[r2SCAN+rVV10] clean (0001) surface of ruthenium, reaction C11H19O2* + H2O → Hthd + OH* at a full inhibitor layer of 2,2,6,6-tetramethyl-3,5-heptanedione (enol) (bound by Hthd → C11H19O2* + ½ H2; 1.9 per nm²), 1.57 nm² cell (remark: the reference surface relaxed to a lower form): q_Bader of the reacting H atom at the transition state = 0.64 e
[r2SCAN+rVV10] amorphous HfO2 with 6.7 OH/nm², reaction O-H* + InMe3 → O-InMe2* + CH4 (InMe3 = trimethylindium) at a full inhibitor layer of aniline (bound by aniline + OH* → C6H6N* + H2O; 4.2 per nm²), less one molecule per cell,, 1.19 nm² cell (remark: one patch of a glass that a learned potential made): q_Bader of the reacting H atom at the transition state = 0.47 e, q_Bader of the reacting In atom at the transition state = 1.36 e, q_Bader of the reacting C atom at the transition state = -0.47 e
[r2SCAN+rVV10] rutile SnO2(110) bearing 4.7 on-top (terminal) OH and 4.7 bridging OH per square nanometre, reaction O-H* + HfCp(NMe2)3 → O-Hf(NMe2)3* + CpH (with further changes of bonds; HfCp(NMe2)3 = (cyclopentadienyl)tris(dimethylamido)hafnium), 1.29 nm² cell (remark: sensitive to the slab's thickness): q_Bader of the reacting H atom at the transition state = 0.38 e, q_Bader of the reacting Hf atom at the transition state = 2.44 e
[r2SCAN+rVV10] amorphous MoO3 with 4.1 × 10¹⁴ OH/cm² (model of Mo native oxide), reaction O-H* + Ru(tmm)(CO)3 → O-Ru(CO)3(tmm·H)* (Ru(tmm)(CO)3 = tricarbonyl(trimethylenemethane)ruthenium) at a full inhibitor layer of bis(dimethylamino)dimethylsilane (bound by SiMe2(NMe2)2 + H* → SiC4H12N* + C2H7N; 2.0 per nm²), less one molecule per cell,, 1.46 nm² cell (remark: an unconfirmed saddle; one patch of a glass that a learned potential made): q_Bader of the reacting H atom at the transition state = 0.36 e, q_Bader of the reacting Ru atom at the transition state = 0.94 e, q_Bader of the reacting C atom at the transition state = -0.25 e
[r2SCAN+rVV10] OH-terminated wz-CoO(0001), 5.7 bridge-bonded OH per nm², a model for cobalt's native oxide, reaction O-H* + Ru(EtCp)2 → O-Ru(EtCp)* + EtCpH (Ru(EtCp)2 = bis(ethylcyclopentadienyl)ruthenium) at a full inhibitor layer of 3-hexyne (bound by hexyne + H* → C6H11*; 2.8 per nm²), less one molecule per cell,, 1.40 nm² cell: q_Bader of the reacting H atom at the transition state = 0.40 e, q_Bader of the reacting Ru atom at the transition state = 0.83 e, q_Bader of the reacting C atom at the transition state = -0.21 e
[r2SCAN+rVV10] hexagonal La2O3(0001) surface with a hydroxyl density of 10.0 OH/nm², reaction [C6H5N]H* + Hf(NMe2)4 → [C6H5N]Hf(NMe2)3* + HNMe2 (Hf(NMe2)4 = tetrakis(dimethylamido)hafnium) at a full inhibitor layer of aniline (bound by aniline + OH* → C6H6N* + H2O; 3.3 per nm²), less one molecule per cell,, 1.20 nm² cell (remark: the slab has a lower form; the surface has many forms, and lower ones may exist): q_Bader of the reacting H atom at the transition state = 0.46 e, q_Bader of the reacting Hf atom at the transition state = 2.46 e
[r2SCAN+rVV10] amorphous Si2N2O with 1.7 NH2, 3.4 OH and 3.4 NH per nm², reaction N-H* + Hf(NMe2)4 → N-Hf(NMe2)3* + HNMe2 (Hf(NMe2)4 = tetrakis(dimethylamido)hafnium) at a full inhibitor layer of (dimethylamino)trimethylsilane (bound by SiMe3(NMe2) + H* → SiC3H9* + C2H7N; 2.5 per nm²), 1.18 nm² cell (remark: one patch of a glass that a learned potential made; the slab has a lower form): q_Bader of the reacting H atom at the transition state = 0.48 e, q_Bader of the reacting Hf atom at the transition state = 2.43 e
[r2SCAN+rVV10] clean (111) surface of copper, reaction C4H11O3Si* + H2O → Si(nBu)(OH)3 + OH* at a full inhibitor layer of butyltrihydroxysilane (bound by Si(nBu)(OH)3 → SiC4H11O3* + ½ H2; 5.4 per nm²), 1.48 nm² cell: q_Bader of the reacting H atom at the transition state = 0.64 e